Calculated properties

Task: estimate the LAK on r2SCAN geometries result for an O atom (bonded to 1 In, 2 Ga and 1 Zn at 1.92 to 2.19 Å) in amorphous In-Ga-Zn oxide (In:Ga:Zn = 2:2:1) (defect-free, quenched sample 3) (remark: such values missed their lab check; a learned potential made the glass).
Answer: ¹⁷O NMR quadrupolar coupling parameter C_Q 2.21 MHz